Computed values

Zr2SSe3, sheet by hybrid DFT (HSE06) (remark: doubtful) -> electron affinity (EA) 5.00 eV
strontium orthogermanate (Sr2GeO4) (P21/c), Sn atom occupying a Ge lattice site, 1 in every 4 substituted by hybrid DFT (HSE06) -> a-axis length 5.925 angstrom, length of lattice vector b 7.264 angstrom, c 11.22 angstrom, ⟨d⟩ from the doped site to its 4 NNs 1.943 angstrom, change in cell volume per atom 2.669 %
InTeS2 (R-3m) by DFT (r2SCAN) -> density of states within about 0.2 eV of the Fermi energy 0.341 states/eV per atom, mean Fermi speed 5.403 10⁵ m/s
SrYPt2P2 (P-3m1) by hybrid DFT (HSE06) -> density of states within about 0.4 eV of the Fermi energy 0.204 states/eV per atom
(101) MnFe4Ni5 surface (P4/m), 8.9 Å thick by r²SCAN+rVV10 (remark: doubtful: it includes the strain energy of another functional's geometry) -> γ_surf 2.93 J m-2
Mg5PdZn2 (Fmmm), neutral Pd vacancy, 32-atom supercell, referenced to the pure elements by hybrid DFT (HSE06) (remark: doubtful: it includes the strain energy of another functional's geometry) -> formation enthalpy 2.34 eV
FeCoZn, (110) film, about 10 Å thick, with Ni for the outermost Co by DFT (PBEsol) -> work function 4.92 eV
IrAg2CuAl4 (P3m1), neutral O at an interstitial site, 32-atom simulation cell by DFT (r2SCAN) -> density of states within about 0.4 eV of the Fermi energy 0.259 states/eV per atom